Compound & Case & Method & Remark & Result \\
\hline
bond scission of adsorbed CFC(O)O that gives CC(O)O* and F* on ruthenium (0001) & - & rev-vdW-DF2 & not checked against measurements & reaction energy (each species adsorbed separately) -0.96 eV \\
Rh(111) with 1.0×10¹⁴ F/cm² on its terrace & etch step *Rh + *F → RhF(g) (the Rh is an adatom, and takes F from the terrace), surface area of 0.99 nm² per cell & RPBE//r2SCAN+rVV10 & not checked against measurements; its electronic state is in doubt; r2SCAN+rVV10's magnetism here may be an artefact; the open-shell product is less sure & reaction energy (to the separated products) 2.67 eV; desorption energy of the gaseous product 2.84 eV; desorption energy of the gaseous product (from its lowest adsorbed form found) 3.48 eV \\